DFT results

HSE06 predicts that the (010) surface of double perovskite MoFeCa2O6 (5.5-Å-thick slab) has a highest spin magnetic moment among all atomic sites of 3.846 μ_B.
HISS gives the (001) surface of Co4MnGe6 in #121 (4.3-Å-thick slab) a net magnetic moment μ of 0.8 μ_B/atom.
HISS gives BaMgH4 in Cmcm a theoretical band gap of 3.7 eV.
rVV10 predicts that FeNbSe2 in #14 has a net magnetic moment μ of 0.4 μ_B/atom.
PET-MAD-S 1.6 (machine-learned potential) predicts that a neutral W vacancy (site 3 of 3) in W3Mo in I4/mmm (32-atom cell, W-rich) has a ΔEf of 3.5 eV.
SevenNet-0 (machine-learned potential) predicts that Ir3Zn2Ga in Cmmm has a K0 of 233 GPa.
HSE06 predicts that Ti2ZnMgO6 in #146 has a ΔE_mix vs. R-3 ZnTiO3 and R-3 MgTiO3 of -2.016 meV per atom.
GGA-PBEsol gives the (10-11) surface of Ti4Ir2Co in R-3m (10.9 Å film) a DOS within ~0.2 eV of EF of 1.002 states/eV per atom and a highest spin magnetic moment among all atomic sites of 0.000 μ_B.
rigid-ion Morse (force field) gives BaSr5TiO8 in P4/mmm (middle pair) a pair binding energy (negative = bound) of 0.069 eV.
LDA predicts that CoRuMgSi in #216 has a DOS within ~0.4 eV of EF of 0.651 states/eV per atom.
GGA-PBEsol predicts that a neutral V_Pd center (next to 4 Ge, 4 Ni, 4 Pd and 1 Si) in Ni2Pd2GeSi in #99 (cell size N_atoms = 24) has a DOS within ~0.4 eV of EF of 0.262 states/eV per atom.
Experiment gives undoped V2ZrO7 (Pa-3) an optical gap of 2.05 eV (ceramic, 298 K, UV-vis absorption). HSE06 predicts that a H_O center (next to 1 V) in V2ZrO7 in #205 (1/28 substitution) has a theoretical largest energy gap near the Fermi level of 2.085 eV, a theoretical gap between the highest occupied and lowest unoccupied levels of 2.085 eV, a M_tot per cell of 1 μ_B and a highest spin magnetic moment among all atomic sites of 0.730 μ_B.